DFT results

r²SCAN on HSE06 geometries run on monoclinic HfO2, C-Ta pair (CO–TaHf), charge +2, spin 1/2, on the O site with 3 Hf at a mean 2.08 Å, about C1 symmetry, nucleus: Hf with 7 O at 2.04 to 2.30 Å, 3.07 Å from the atom with the most spin finished: net spin within the atom's Voronoi cell = 0.006 electrons
HSE06 run on 4H-SiC, Sc-Ti pair (ScSi–TiSi), 4H polytype, charge 0, spin 1/2, on the quasi-cubic site of Si and the quasi-cubic site of Si, about C1 symmetry, nucleus: Sc with 4 C at 2.08 to 2.17 Å, part of the defect, 2.17 Å from the atom with the most spin finished: net spin within the atom's Voronoi cell = 0.100 electrons, PAW-sphere s spin population of the atom = 0.006 electrons, N_p↑ − N_p↓ in the atom's PAW sphere = 0.029 electrons, d contribution to the site's PAW-sphere spin magnetisation = 0.096 electrons